wurtzite gallium mononitride (space group P6₃mc), Mg-vacancy pair (Mg_{Ga}–V_{Ga}), charge -1, spin 3/2, about C1 symmetry, nucleus: Ga with 4 N at 1.93 to 1.95 Å, 5.15 Å from the atom with the most spin by HSE06 (remark: the isotropic part lacks core polarization) -> principal value of A(⁶⁹Ga) closest to zero -30.9 MHz, gallium-69 hyperfine parameter along the principal axis of second-strongest coupling -33.6 MHz, largest-magnitude principal value of the ⁶⁹Ga hyperfine tensor -34.4 MHz